Simulation summary

At the r²SCAN with semicore states level, an O atom (bonded to 2 In and 2 Zn at 2.01 to 2.14 Å) in amorphous InGaZnO4 (defect-free, quenched sample 5) (remark: such values missed their lab check; a learned potential made the glass) shows a nuclear quadrupole coupling constant C_Q of ¹⁷O of -3.26 MHz.